HSE06 predicts that Ag3SbO4 (P-43n) (ε_[110] = +2%, uniaxial) has a mean atomic volume of 15.9 Å³/atom.